DFT results

amorphous Si27.9Sc3.8Y2.8O65.6
functional: r2SCAN
remark: a learned potential made the glass
per-atom formation energy: -3.041 eV/atom

amorphous Si32.5Al2.1O60.2N5.2
functional: r2SCAN
remark: a learned potential made the glass
per-atom formation energy: -2.720 eV/atom

amorphous Si94Ti6 oxynitride with 14% N
functional: r2SCAN
remark: a learned potential made the glass
per-atom formation energy: -2.601 eV/atom

amorphous Si33.9Ta2.9O39.2N24
functional: r2SCAN
remark: a learned potential made the glass
per-atom formation energy: -2.080 eV/atom